According to r²SCAN+rVV10, CO2 adsorbed at the bare (100) facet of TiN (intact molecule, surface coverage 0.86 nm^-2) has a slab deformation energy of 0.69 eV, an E(adsorbate in adsorbed geometry) − E(relaxed free adsorbate) of 2.67 eV, an interaction energy between the distorted adsorbate and distorted surface of -4.49 eV, a nonlocal dispersion contribution to the adsorption energy of -0.23 eV, a ΔZPE of adsorption of 0.04 eV and a highest harmonic ν̃ of the adsorbate of 1535 cm-1. At the r²SCAN+rVV10 level, 2,4-dimethyl-1,3-pentadiene adsorbed on hydroxylated α-Al2O3(0001), with 15.3 bridging OH per nm² (intact molecule, surface coverage 0.73 nm^-2) shows a slab deformation energy of 0.03 eV, an E(adsorbate in adsorbed geometry) − E(relaxed free adsorbate) of 0.02 eV, an interaction energy between the distorted adsorbate and distorted surface of -0.81 eV and a nonlocal dispersion contribution to the adsorption energy of -0.44 eV. At the r²SCAN+rVV10 level, α-quartz SiO2(0001) (9.7 geminal silanols per nm²) with adsorbed H2 (intact molecule, surface coverage 0.70 nm^-2) shows a slab deformation energy of 0.00 eV, an E(adsorbate in adsorbed geometry) − E(relaxed free adsorbate) of 0.00 eV, an interaction energy between the distorted adsorbate and distorted surface of -0.07 eV, a nonlocal dispersion contribution to the adsorption energy of -0.04 eV, a ΔZPE of adsorption of 0.05 eV and a highest harmonic ν̃ of the adsorbate of 4396 cm-1. According to r²SCAN+rVV10, ZnMe2 adsorbed on bare amorphous InGaZnO4 (intact molecule, surface coverage 0.86 nm^-2) (remark: one small patch, and a learned potential made the glass; at best metastable, as a reacted form is lower in r2SCAN+rVV10) has a slab deformation energy of 0.59 eV, an E(adsorbate in adsorbed geometry) − E(relaxed free adsorbate) of 1.07 eV, an interaction energy between the distorted adsorbate and distorted surface of -3.00 eV and a nonlocal dispersion contribution to the adsorption energy of -0.29 eV. According to r²SCAN+rVV10, HNMe2 adsorbed on chlorinated monoclinic HfO2(-111), with 2.3 terminal Cl and 6.9 bridging Cl per nm² (intact molecule, surface coverage 0.76 nm^-2) has a slab deformation energy of 0.09 eV, an E(adsorbate in adsorbed geometry) − E(relaxed free adsorbate) of 0.01 eV, an interaction energy between the distorted adsorbate and distorted surface of -0.66 eV and a nonlocal dispersion contribution to the adsorption energy of -0.27 eV. According to r²SCAN+rVV10, HCl on β-Si3N4(0001) with 6.0 Cl and 6.0 NH per nm² (intact molecule, surface coverage 0.67 nm^-2) has a slab deformation energy of 0.00 eV, an E(adsorbate in adsorbed geometry) − E(relaxed free adsorbate) of 0.00 eV, an interaction energy between the distorted adsorbate and distorted surface of -0.16 eV, a nonlocal dispersion contribution to the adsorption energy of -0.08 eV, a ΔZPE of adsorption of 0.03 eV and a highest harmonic ν̃ of the adsorbate of 2878 cm-1. According to r²SCAN+rVV10, OH adsorbed on hydroxylated anatase TiO2(001), with 4.7 terminal OH per nm² (intact molecule, surface coverage 0.78 nm^-2) (remark: the real surface's reconstruction is left out) has a slab deformation energy of 0.65 eV, an E(adsorbate in adsorbed geometry) − E(relaxed free adsorbate) of 0.00 eV, an interaction energy between the distorted adsorbate and distorted surface of -1.56 eV, a nonlocal dispersion contribution to the adsorption energy of -0.18 eV, a ΔZPE of adsorption of 0.14 eV and a highest harmonic ν̃ of the adsorbate of 3671 cm-1. At the r²SCAN+rVV10 level, SiH(NMe2)3 adsorbed on Ru(0001), with a quarter layer of O in hcp hollows (2×2) (intact molecule, surface coverage 0.99 nm^-2) (remark: at best metastable, as a reacted form is lower in r2SCAN+rVV10) shows a slab deformation energy of 0.12 eV, an E(adsorbate in adsorbed geometry) − E(relaxed free adsorbate) of 0.49 eV, an interaction energy between the distorted adsorbate and distorted surface of -2.47 eV and a nonlocal dispersion contribution to the adsorption energy of -1.06 eV. At the r²SCAN+rVV10 level, AlMe2Cl adsorbed on bare Si0.5Ge0.5(100), with buckled dimers (p(2×2)) (intact molecule, surface coverage 0.82 nm^-2) (remark: one random arrangement of the alloy; at best metastable, as a reacted form is lower in r2SCAN+rVV10) shows a slab deformation energy of 0.41 eV, an E(adsorbate in adsorbed geometry) − E(relaxed free adsorbate) of 1.20 eV, an interaction energy between the distorted adsorbate and distorted surface of -3.44 eV and a nonlocal dispersion contribution to the adsorption energy of -0.31 eV. At the r²SCAN+rVV10 level, oxygen adatom on a clean palladium (111) surface (coverage of 0.95 × 10¹⁴ cm⁻²) shows a slab deformation energy of 0.11 eV, an interaction energy between the distorted adsorbate and distorted surface of -4.49 eV, a nonlocal dispersion contribution to the adsorption energy of -0.12 eV, a ΔZPE of adsorption of 0.08 eV and a highest harmonic ν̃ of the adsorbate of 436 cm-1. At the r²SCAN+rVV10 level, EtI adsorbed on bare monoclinic WO3(001) (coverage 0.92 per nm², intact) shows a slab deformation energy of 0.12 eV, an E(adsorbate in adsorbed geometry) − E(relaxed free adsorbate) of 0.00 eV, an interaction energy between the distorted adsorbate and distorted surface of -0.95 eV and a nonlocal dispersion contribution to the adsorption energy of -0.36 eV. At the r²SCAN+rVV10 level, SiCl4 precursor or reactant on an unpassivated monoclinic ZrO2(001) surface (intact molecule, surface coverage 0.93 nm^-2) (remark: the surface is metastable, as it has a lower form; at best metastable, as a reacted form is lower in r2SCAN+rVV10) shows a slab deformation energy of 1.28 eV, an E(adsorbate in adsorbed geometry) − E(relaxed free adsorbate) of 2.69 eV, an interaction energy between the distorted adsorbate and distorted surface of -5.74 eV, a nonlocal dispersion contribution to the adsorption energy of -0.51 eV, a ΔZPE of adsorption of 0.03 eV and a highest harmonic ν̃ of the adsorbate of 805 cm-1. At the r²SCAN+rVV10 level, SiH3 adsorbed on Ir(111), with a quarter layer of O in fcc hollows (2×2) (coverage 0.98 per nm², intact) (remark: at best metastable, as a reacted form is lower in r2SCAN+rVV10) shows a slab deformation energy of 0.06 eV, an E(adsorbate in adsorbed geometry) − E(relaxed free adsorbate) of 0.02 eV, an interaction energy between the distorted adsorbate and distorted surface of -2.95 eV, a nonlocal dispersion contribution to the adsorption energy of -0.27 eV, a ΔZPE of adsorption of 0.10 eV and a highest harmonic ν̃ of the adsorbate of 2182 cm-1. At the r²SCAN+rVV10 level, BuNH2 adsorbed on Si(100)-(2×1), with one Cl on each dimer atom (intact molecule, surface coverage 0.85 nm^-2) shows a slab deformation energy of 1.61 eV, an E(adsorbate in adsorbed geometry) − E(relaxed free adsorbate) of 0.09 eV, an interaction energy between the distorted adsorbate and distorted surface of -2.25 eV and a nonlocal dispersion contribution to the adsorption energy of -0.41 eV. According to r²SCAN+rVV10, SiMe3Cl adsorbed on Mo(110), with half a layer of O in threefold hollows (2×1) (intact molecule, surface coverage 0.89 nm^-2) (remark: at best metastable, as a reacted form is lower in r2SCAN+rVV10) has a slab deformation energy of 0.07 eV, an E(adsorbate in adsorbed geometry) − E(relaxed free adsorbate) of 0.07 eV, an interaction energy between the distorted adsorbate and distorted surface of -0.87 eV and a nonlocal dispersion contribution to the adsorption energy of -0.47 eV. At the r²SCAN+rVV10 level, AlCl3 adsorbed on hydroxylated bixbyite Y2O3(111), with 3.1 bridging OH per nm² (coverage 0.52 per nm², intact) shows a slab deformation energy of 0.79 eV, an E(adsorbate in adsorbed geometry) − E(relaxed free adsorbate) of 1.02 eV, an interaction energy between the distorted adsorbate and distorted surface of -5.93 eV, a nonlocal dispersion contribution to the adsorption energy of -0.37 eV, a ΔZPE of adsorption of 0.04 eV and a highest harmonic ν̃ of the adsorbate of 789 cm-1. At the r²SCAN+rVV10 level, RuO4 adsorbed at the bare (001) face of β-Mo2N (intact molecule, surface coverage 0.69 nm^-2) (remark: partly dissociated, with a bond stretched by over 18%; the surface is metastable, as it has a lower form) shows a slab deformation energy of 2.25 eV, an E(adsorbate in adsorbed geometry) − E(relaxed free adsorbate) of 9.24 eV, an interaction energy between the distorted adsorbate and distorted surface of -20.92 eV, a nonlocal dispersion contribution to the adsorption energy of -0.54 eV, a ΔZPE of adsorption of 0.02 eV and a highest harmonic ν̃ of the adsorbate of 737 cm-1. According to r²SCAN+rVV10, RuO4 adsorbed at the bare (110) facet of InP (intact molecule, surface coverage 0.68 nm^-2) (remark: partly dissociated, with a bond stretched by over 18%; at best metastable, as a reacted form is lower in r2SCAN+rVV10) has a slab deformation energy of 0.74 eV, an E(adsorbate in adsorbed geometry) − E(relaxed free adsorbate) of 8.33 eV, an interaction energy between the distorted adsorbate and distorted surface of -11.78 eV, a nonlocal dispersion contribution to the adsorption energy of -0.34 eV, a ΔZPE of adsorption of 0.01 eV and a highest harmonic ν̃ of the adsorbate of 896 cm-1. According to r²SCAN+rVV10, Si2H6 adsorbed on bare rutile SnO2(110) (coverage 0.78 per nm², intact) (remark: at best metastable, as a reacted form is lower in r2SCAN+rVV10) has a slab deformation energy of 0.06 eV, an E(adsorbate in adsorbed geometry) − E(relaxed free adsorbate) of 0.08 eV, an interaction energy between the distorted adsorbate and distorted surface of -1.11 eV and a nonlocal dispersion contribution to the adsorption energy of -0.33 eV. At the r²SCAN+rVV10 level, EtOH adsorbed on bare C54-TiSi2(001) (intact molecule, surface coverage 0.64 nm^-2) (remark: the thin slab distorts; the surface is metastable, as it has a lower form) shows a slab deformation energy of 0.06 eV, an E(adsorbate in adsorbed geometry) − E(relaxed free adsorbate) of 0.04 eV, an interaction energy between the distorted adsorbate and distorted surface of -1.34 eV and a nonlocal dispersion contribution to the adsorption energy of -0.24 eV. According to r²SCAN+rVV10, the SiH4/NiSi(010) adsorption system, bare substrate, Pnma axes with b < a and b < c (intact molecule, surface coverage 0.89 nm^-2) (remark: the thin slab distorts; the surface is metastable, as it has a lower form; at best metastable, as a reacted form is lower in r2SCAN+rVV10) has a slab deformation energy of 0.39 eV, an E(adsorbate in adsorbed geometry) − E(relaxed free adsorbate) of 1.25 eV, an interaction energy between the distorted adsorbate and distorted surface of -2.59 eV, a nonlocal dispersion contribution to the adsorption energy of -0.23 eV, a ΔZPE of adsorption of 0.04 eV and a highest harmonic ν̃ of the adsorbate of 2211 cm-1. At the r²SCAN+rVV10 level, AlEt3 adsorbed on bare W(110) (intact molecule, surface coverage 0.88 nm^-2) (remark: at best metastable, as a reacted form is lower in r2SCAN+rVV10) shows a slab deformation energy of 0.21 eV, an E(adsorbate in adsorbed geometry) − E(relaxed free adsorbate) of 1.24 eV, an interaction energy between the distorted adsorbate and distorted surface of -4.17 eV and a nonlocal dispersion contribution to the adsorption energy of -0.87 eV. At the r²SCAN+rVV10 level, Cu(111) with adsorbed NO and no other surface species or termination layer (intact molecule, surface coverage 1.14 nm^-2) shows a slab deformation energy of 0.07 eV, an E(adsorbate in adsorbed geometry) − E(relaxed free adsorbate) of 0.14 eV, an interaction energy between the distorted adsorbate and distorted surface of -1.50 eV, a nonlocal dispersion contribution to the adsorption energy of -0.16 eV, a ΔZPE of adsorption of 0.04 eV and a highest harmonic ν̃ of the adsorbate of 1487 cm-1. According to r²SCAN+rVV10, AlCl3 adsorbed on fluorinated wurtzite ZnO(0001), with 5.6 bridging F per nm² (coverage 0.92 per nm², intact) (remark: partly dissociated, with a bond stretched by over 18%; the slab has an unscreened polarization field; at best metastable, as a reacted form is lower in r2SCAN+rVV10; a bond of the surface opens) has a slab deformation energy of 2.61 eV, an E(adsorbate in adsorbed geometry) − E(relaxed free adsorbate) of 2.55 eV, an interaction energy between the distorted adsorbate and distorted surface of -8.84 eV, a nonlocal dispersion contribution to the adsorption energy of -0.35 eV, a ΔZPE of adsorption of 0.04 eV and a highest harmonic ν̃ of the adsorbate of 699 cm-1.